DFT results

| Crystal | Case | Functional | Average Hf–O bond length [Å] | Average Hf–N bond length [Å] | Shortest intermolecular H···H distance [Å] | Closest approach of carbon and hydrogen atoms in different molecules [Å] | Closest approach of oxygen and hydrogen atoms in different molecules [Å] |
|---|---|---|---|---|---|---|---|
| solid Hf(C9H16NO2)2(NEt2)2 (C9H16NO2 has SMILES COCCCN=C(C)C=C(C)[O-]) | molecular crystal, space group C2/c, 2 formula units per primitive cell, hypothetical packing copied from the Zr analogue | rev-vdW-DF2 | 2.066 | 2.217 | 2.17 | 2.76 | 2.67 |